Relaxed structures from a DFT study of the ligand transfer F* + HI → I* + HF, which hands I to a top Al atom (originally bonded to 4 F and 2 O) on amorphous AlOF

They can include metastable forms and reference structures, such as a clean host or a free molecule. Learned potentials proposed many of the starting structures, and made any amorphous part.

A slab (Al36F36HIO36), relaxed in r2SCAN+rVV10 with the first 50 atoms held:
110
Lattice="11.8 0 0 0 11.8 0 0 0 25" pbc="T T F"
F 10.697 7.894 6
F 9.956 0.698 6.312
F 0.081 10.541 6.388
F 7.578 2.884 6.626
F 10.168 3.12 6.922
Al 11.182 9.065 7.038
F 0.736 4.896 7.112
F 4.406 11.67 7.09
F 0.494 1.266 7.216
F 5.581 4.692 7.21
Al 8.903 1.732 7.39
Al 10.992 11.716 7.613
F 3.149 5.864 7.743
O 7.801 0.434 7.751
O 10.007 10.14 7.834
Al 11.315 3.894 7.93
F 7.989 8.231 7.868
F 2.638 10.022 7.952
Al 6.657 3.512 8.078
O 0.449 8.503 8.326
O 5.63 2.116 8.474
Al 1.987 4.706 8.517
Al 3.735 11.307 8.586
O 10.121 1.186 8.706
Al 4.669 5.369 8.722
Al 6.506 0.613 8.793
F 8.25 3.054 8.789
O 0.904 3.211 8.783
F 10.396 4.955 8.819
Al 1.187 1.349 8.881
O 0.516 11.398 8.9
O 2.969 1.115 9.017
O 3.532 3.892 8.958
O 5.281 7.063 9.12
Al 8.951 9.459 9.069
Al 6.886 7.761 9.151
Al 1.305 9.852 9.228
F 1.041 6.029 9.378
O 5.343 11.234 9.398
Al 4.187 2.355 9.492
O 6.14 4.533 9.494
Al 11.675 7.544 9.806
O 9.956 8.141 9.762
O 7.263 9.385 9.835
O 7.86 6.577 10.014
F 2.766 10.49 10.148
Al 9.255 0.782 10.188
F 3.42 5.972 10.242
F 9.342 10.8 10.253
O 7.462 0.971 10.381
F 0.795 1.443 10.617
O 0.775 8.869 10.694
Al 5.931 10.285 10.815
Al 7.001 5.26 10.898
Al 4.441 7.225 10.886
O 4.871 8.914 10.982
O 4.965 2.036 11.086
Al 9.279 7.079 11.095
O 11.001 6.389 11.153
Al 6.729 2.132 11.529
F 2.406 3.402 11.529
O 10.018 1.224 11.634
O 7.49 3.703 11.729
O 5.568 6.052 11.675
F 11.764 3.508 11.755
O 4.712 11.154 11.995
F 2.627 1.064 12.213
Al 1.093 2.161 12.17
O 3.232 7.777 12.232
Al 11.63 5.198 12.255
O 8.231 5.962 12.304
Al 3.754 9.596 12.277
Al 0.666 9.352 12.361
F 6.908 9.877 12.376
O 9.266 8.183 12.542
Al 4.572 1.038 12.62
O 2.124 10.245 12.828
O 11.023 10.25 12.823
Al 10.577 0.214 12.875
O 1.433 5.408 12.929
O 6.406 1.257 13.06
Al 2.834 4.136 13.121
O 0.429 0.839 13.217
F 10.282 4.763 13.245
F 0.725 7.861 13.226
Al 8.32 4.432 13.289
F 4.095 2.876 13.356
Al 5.433 5.981 13.417
Al 2.387 6.848 13.478
Al 9.454 9.658 13.595
O 3.77 5.52 13.688
Al 8.154 7.257 13.677
O 9.033 11.464 13.706
F 1.626 2.984 13.753
Al 1.949 11.757 13.756
F 6.52 4.717 13.937
O 6.327 7.427 13.856
F 4.661 9.364 13.868
F 8.621 2.947 14.024
Al 6.43 9.248 14.008
F 3.644 0.448 14.154
Al 7.525 0.525 14.248
O 8.115 8.9 14.538
F 8.602 5.904 14.697
F 6.483 10.901 14.672
F 2.469 7.457 15.026
F 1.493 11.289 15.313
H 0.439 10.119 15.741
F 7.643 1.165 15.757
I 10.894 9.19 16.056

A slab (Al36F36HIO36), relaxed in r2SCAN+rVV10 with the first 50 atoms held:
110
Lattice="11.8 0 0 0 11.8 0 0 0 25" pbc="T T F"
F 10.697 7.894 6
F 9.956 0.698 6.312
F 0.081 10.541 6.388
F 7.578 2.884 6.626
F 10.168 3.12 6.922
Al 11.182 9.065 7.038
F 0.736 4.896 7.112
F 4.406 11.67 7.09
F 0.494 1.266 7.216
F 5.581 4.692 7.21
Al 8.903 1.732 7.39
Al 10.992 11.716 7.613
F 3.149 5.864 7.743
O 7.801 0.434 7.751
O 10.007 10.14 7.834
Al 11.315 3.894 7.93
F 7.989 8.231 7.868
F 2.638 10.022 7.952
Al 6.657 3.512 8.078
O 0.449 8.503 8.326
O 5.63 2.116 8.474
Al 1.987 4.706 8.517
Al 3.735 11.307 8.586
O 10.121 1.186 8.706
Al 4.669 5.369 8.722
Al 6.506 0.613 8.793
F 8.25 3.054 8.789
O 0.904 3.211 8.783
F 10.396 4.955 8.819
Al 1.187 1.349 8.881
O 0.516 11.398 8.9
O 2.969 1.115 9.017
O 3.532 3.892 8.958
O 5.281 7.063 9.12
Al 8.951 9.459 9.069
Al 6.886 7.761 9.151
Al 1.305 9.852 9.228
F 1.041 6.029 9.378
O 5.343 11.234 9.398
Al 4.187 2.355 9.492
O 6.14 4.533 9.494
Al 11.675 7.544 9.806
O 9.956 8.141 9.762
O 7.263 9.385 9.835
O 7.86 6.577 10.014
F 2.766 10.49 10.148
Al 9.255 0.782 10.188
F 3.42 5.972 10.242
F 9.342 10.8 10.253
O 7.462 0.971 10.381
F 0.795 1.445 10.614
O 0.772 8.869 10.695
Al 5.931 10.287 10.816
Al 7 5.259 10.897
Al 4.44 7.226 10.887
O 4.874 8.914 10.986
O 4.964 2.037 11.084
Al 9.28 7.073 11.09
O 11.002 6.386 11.155
Al 6.723 2.128 11.531
F 2.42 3.416 11.528
O 10.017 1.227 11.633
O 7.487 3.701 11.729
O 5.573 6.058 11.677
F 11.78 3.503 11.755
O 4.716 11.154 12.001
F 2.645 1.075 12.188
Al 1.12 2.155 12.166
O 3.233 7.778 12.233
Al 11.636 5.191 12.251
O 8.238 5.961 12.305
Al 3.754 9.6 12.278
Al 0.667 9.352 12.363
F 6.917 9.88 12.377
O 9.261 8.188 12.527
Al 4.548 1.04 12.618
O 2.124 10.245 12.82
O 11.022 10.251 12.83
Al 10.584 0.224 12.876
O 1.436 5.409 12.933
O 6.396 1.259 13.064
Al 2.84 4.138 13.123
O 0.437 0.842 13.207
F 10.28 4.749 13.236
F 0.723 7.864 13.233
Al 8.326 4.426 13.28
F 4.101 2.874 13.361
Al 5.441 5.986 13.419
Al 2.39 6.848 13.481
Al 9.435 9.674 13.555
O 3.779 5.522 13.688
Al 8.165 7.259 13.674
O 9.029 11.473 13.694
F 1.636 2.984 13.751
Al 1.913 11.722 13.801
F 6.534 4.727 13.942
O 6.34 7.431 13.86
F 4.668 9.36 13.867
F 8.615 2.942 14.026
Al 6.437 9.251 14.008
F 3.602 0.442 14.161
Al 7.522 0.532 14.246
O 8.133 8.91 14.535
F 8.624 5.921 14.702
F 6.487 10.901 14.674
F 2.474 7.445 15.031
F 1.376 11.213 15.294
F 7.655 1.154 15.761
I 11.023 9.3 16.114
H 9.76 8.457 16.68

A slab (Al36F35IO36), relaxed in r2SCAN+rVV10 with the first 50 atoms held:
108
Lattice="11.8 0 0 0 11.8 0 0 0 25" pbc="T T F"
F 10.697 7.894 6
F 9.956 0.698 6.312
F 0.081 10.541 6.388
F 7.578 2.884 6.626
F 10.168 3.12 6.922
Al 11.182 9.065 7.038
F 0.736 4.896 7.112
F 4.406 11.67 7.09
F 0.494 1.266 7.216
F 5.581 4.692 7.21
Al 8.903 1.732 7.39
Al 10.992 11.716 7.613
F 3.149 5.864 7.743
O 7.801 0.434 7.751
O 10.007 10.14 7.834
Al 11.315 3.894 7.93
F 7.989 8.231 7.868
F 2.638 10.022 7.952
Al 6.657 3.512 8.078
O 0.449 8.503 8.326
O 5.63 2.116 8.474
Al 1.987 4.706 8.517
Al 3.735 11.307 8.586
O 10.121 1.186 8.706
Al 4.669 5.369 8.722
Al 6.506 0.613 8.793
F 8.25 3.054 8.789
O 0.904 3.211 8.783
F 10.396 4.955 8.819
Al 1.187 1.349 8.881
O 0.516 11.398 8.9
O 2.969 1.115 9.017
O 3.532 3.892 8.958
O 5.281 7.063 9.12
Al 8.951 9.459 9.069
Al 6.886 7.761 9.151
Al 1.305 9.852 9.228
F 1.041 6.029 9.378
O 5.343 11.234 9.398
Al 4.187 2.355 9.492
O 6.14 4.533 9.494
Al 11.675 7.544 9.806
O 9.956 8.141 9.762
O 7.263 9.385 9.835
O 7.86 6.577 10.014
F 2.766 10.49 10.148
Al 9.255 0.782 10.188
F 3.42 5.972 10.242
F 9.342 10.8 10.253
O 7.462 0.971 10.381
F 0.826 1.425 10.611
O 0.749 8.886 10.707
Al 5.928 10.297 10.818
Al 6.981 5.273 10.889
Al 4.433 7.235 10.896
O 4.887 8.917 11.004
O 4.957 2.048 11.07
Al 9.276 7.066 11.079
O 10.996 6.387 11.17
Al 6.699 2.133 11.504
F 2.488 3.451 11.521
O 10.071 1.249 11.593
F 0.087 3.507 11.654
O 7.486 3.706 11.671
O 5.593 6.092 11.691
O 4.713 11.163 11.996
F 2.69 1.103 12.14
Al 1.19 2.154 12.145
Al 11.646 5.153 12.219
O 3.212 7.799 12.22
Al 3.745 9.617 12.283
O 8.281 5.956 12.401
O 9.168 8.26 12.408
Al 0.641 9.371 12.384
F 6.957 9.954 12.363
Al 4.536 1.053 12.614
O 2.107 10.26 12.839
Al 10.614 0.283 12.876
O 1.427 5.42 12.941
O 10.979 10.273 12.854
O 6.356 1.307 13.046
F 10.234 4.49 13.033
Al 2.868 4.164 13.124
O 0.474 0.859 13.2
Al 8.34 4.295 13.196
F 0.704 7.886 13.256
Al 9.276 9.807 13.304
F 4.117 2.897 13.373
Al 5.483 6.028 13.441
Al 2.382 6.869 13.48
O 9.008 11.589 13.619
F 1.655 3.001 13.727
O 3.804 5.558 13.67
Al 8.213 7.343 13.694
F 8.511 2.702 13.854
F 6.564 4.725 13.919
O 6.385 7.487 13.882
F 4.688 9.388 13.863
Al 1.897 11.708 13.868
Al 6.458 9.334 14.028
F 3.58 0.461 14.153
Al 7.548 0.702 14.231
O 8.185 9.042 14.472
F 6.508 10.999 14.635
F 2.503 7.468 15.022
F 1.355 11.259 15.358
I 9.141 5.866 15.598
F 7.632 1.217 15.792
